Computed values

formula; symmetry; method; result
C3Ga2Zr5; R-3m, #166; r²SCAN; "density 6.46 g/cm³; energy above competing phases 16 meV/atom; cohesive energy 6.58 eV/atom; states at Fermi level 0.26 per eV per atom"
Ba5OTl3; P4/nmm, #129; r²SCAN; "density 6.55 g/cm³; energy above competing phases 56 meV/atom; cohesive energy 3.09 eV/atom; states at Fermi level 0.18 per eV per atom"
PdRuSi2Te2; P21/c, #14; r2SCAN+rVV10; "density 7.32 g/cm³; energy above competing phases 125 meV/atom; cohesive energy 4.61 eV/atom"
ordered LiBaMgAlGe0.5Si0.5N4; P-4, #81; r²SCAN; "density 4.43 g/cm³; energy above competing phases 21 meV/atom; cohesive energy 4.67 eV/atom"
Be4Se5Zn; P21, #4; r2SCAN+rVV10; "density 4.57 g/cm³; energy above competing phases 11 meV/atom; cohesive energy 3.98 eV/atom"
Ba5F12Rb2; R-3m, #166; r2SCAN+rVV10; "density 4.59 g/cm³; energy above competing phases 40 meV/atom; cohesive energy 5.14 eV/atom"
FeNiP; P4/nmm; r²SCAN; "density 7.08 g/cm³; energy above competing phases 31 meV/atom; cohesive energy 4.64 eV/atom; states at Fermi level 0.29 per eV per atom"
Ba4O8TeV2; I-42d, #122; r²SCAN; "density 4.52 g/cm³; energy above competing phases 91 meV/atom; cohesive energy 5.75 eV/atom"
Fe4GaS8; F-43m; r2SCAN+rVV10; "density 4.23 g/cm³; energy above competing phases 123 meV/atom; cohesive energy 4.13 eV/atom; states at Fermi level 0.31 per eV per atom"
VO[BO2F(OH)]; P212121; r2SCAN+U+rVV10; "density 3.23 g/cm³; energy above competing phases 17 meV/atom"
Ni2PtS; I4/mmm; r²SCAN; "density 9.35 g/cm³; energy above competing phases 122 meV/atom; cohesive energy 4.69 eV/atom; states at Fermi level 0.68 per eV per atom"
CTaTi; P-1, #2; r²SCAN; "density 9.90 g/cm³; cohesive energy 7.46 eV/atom; states at Fermi level 0.497 per eV per atom"